Task: estimate the optB88-vdW result for Zr4S2Se3Te3 [P3m1] (remark: doubtful: the gap is so narrow that the bands may be crossed or inverted).
Answer: calculated Eg 0.02 eV

Task: estimate the LDA result for tin lead bromide (SnPbBr4) [P2/m, monoclinic] (+3.6% shear strain between [010] and [001]).
Answer: calculated Eg 1.81 eV

Q: What does PBE give for CuPH4 [Cmmm, orthorhombic]?
A: The calculated Eg is 0.00 eV.

Task: estimate the HSE06@PBE result for Mo2SeTe3 [P3m1].
Answer: calculated Eg 1.02 eV

Q: What does HSE06@PBE give for Si2GeN4 [P21/m] (-1% uniaxial strain along [010])?
A: The calculated Eg is 5.31 eV.

Q: What does PBE+D3(BJ) give for alpha′-Ag3In [Pm-3m] (+1.6% biaxial strain in the (111) plane, other dimensions held)?
A: The calculated Eg is 0.00 eV.

Q: What does GW (G0W0 from PBEsol) give for indium aluminum nitride (In3AlN4) [P3m1, trigonal]?
A: The calculated Eg is 0.62 eV.

Task: estimate the GW (G0W0 from PBE) result for the Os-Al compound OsAl2 [I4/mmm, tetragonal] (-0.8% biaxial strain in the (001) plane).
Answer: calculated Eg 0.84 eV